Calculated properties

When ZrTe<sub>3</sub> (P2<sub>1</sub>/m, monoclinic) is calculated with LDA, the density of states within about 0.2 eV of the Fermi level is 0.329 states/eV per atom.

We ran GGA-PBEsol on HgPdCa<sub>2</sub>O<sub>4</sub> (P4/mmm, tetragonal) (remark: doubtful) and found that its density of states within about 0.2 eV of the Fermi level is 0.204 states/eV per atom.

We ran GGA-PBE on MoTaC<sub>2</sub> (P4/mmm, tetragonal) (-1% uniaxial strain parallel to [110]) and found that its density of states within about 0.2 eV of the Fermi level is 0.472 states/eV per atom, its energy relative to the unstrained cell is 2.254 meV/atom and its uniaxial stress, positive in tension is -6.766 GPa.

We ran LDA on SnAl<sub>2</sub>SrO<sub>6</sub> (P4/mmm, tetragonal) (at 8 gigapascals) and found that its density of states within about 0.2 eV of the Fermi level is 0.177 states/eV per atom.

We ran GGA-PBE on TaPbS3Te (P3m1) (at 0.5 GPa) and found that its density of states within about 0.2 eV of the Fermi level is 0.603 states/eV per atom.

We ran GGA-PBE on L12 Ni<sub>3</sub>Pt (Pm-3m, cubic) (at 4 gigapascals) and found that its density of states within about 0.2 eV of the Fermi level is 1.616 states/eV per atom, its mean Fermi velocity is 2.534 10⁵ m/s, its spin polarisation near the Fermi level is -65.35 %, its largest spin moment on one atom is 0.706 μB, its Drude plasma energy (mean over directions) is 6.486 eV and its resistivity times mean free path, ρλ (mean over directions) is 4.794 10⁻¹⁶ Ω m².

We ran vdW-DF-cx on C<sub>7</sub>Sn (Cm, monoclinic) and found that its density of states within about 0.2 eV of the Fermi level is 0.215 states/eV per atom.

When Li4SnSiAs4 (Amm2) is calculated with LAK, the density of states within about 0.2 eV of the Fermi level is 0.227 states/eV per atom.

When CoNi3Ge2Si2 (Pm) is calculated with r²SCAN, the density of states within about 0.2 eV of the Fermi level is 0.281 states/eV per atom.

We ran GGA-PBE on Fe2PtNi (P2/m) and found that its density of states within about 0.2 eV of the Fermi level is 0.889 states/eV per atom, its mean Fermi velocity is 3.090 10⁵ m/s, its spin polarisation near the Fermi level is -58.75 % and its largest spin moment on one atom is 2.813 μB.

We ran r²SCAN on In<sub>2</sub>KCP (P4mm, tetragonal) (-1.5% (110) biaxial strain) (remark: doubtful) and found that its density of states within about 0.2 eV of the Fermi level is 0.097 states/eV per atom.

When NbSnSr<sub>2</sub>O<sub>6</sub> (P4/mmm, tetragonal) is calculated with r2SCAN+rVV10, the density of states within about 0.2 eV of the Fermi level is 0.347 states/eV per atom.